Computed values

## Zr(AsO4)F (C2/m)
r²SCAN results
Pugh's ratio B/G: 2.26
longitudinal sound velocity vL: 6.54 km/s
transverse sound velocity: 3.45 km/s
average elastic wave velocity vm: 3.86 km/s
Debye temperature: 489 K
κL,min: 1.4 W/(m·K)

## Y2Rh6B (Fm-3m)
r²SCAN results
remark: metallic, and in good metals electrons carry most of the heat
Pugh's ratio B/G: 2.21
longitudinal sound velocity vL: 5.55 km/s
transverse sound velocity: 2.95 km/s
average elastic wave velocity vm: 3.30 km/s
Debye temperature: 397 K
κL,min: 1.0 W/(m·K)

## LuTiO3 (Cc)
r2SCAN+U results
Pugh's ratio B/G: 2.03
longitudinal sound velocity vL: 6.14 km/s
transverse sound velocity: 3.34 km/s
average elastic wave velocity vm: 3.73 km/s
Debye temperature: 482 K
κL,min: 1.3 W/(m·K)

## ErRh3B2 (P6/mmm)
r²SCAN results
remark: metallic, and in good metals electrons carry most of the heat
Pugh's ratio B/G: 1.99
longitudinal sound velocity vL: 6.01 km/s
transverse sound velocity: 3.29 km/s
average elastic wave velocity vm: 3.67 km/s
Debye temperature: 466 K
κL,min: 1.3 W/(m·K)